Computed values

| compound | symmetry | theory | max ν$_{NQR}$(⁴⁵Sc) [MHz] |
|---|---|---|---|
| scandium hafnium silicide (ScHf$_3$Si$_4$) | Pm | r2SCAN+rVV10 | 0.59 |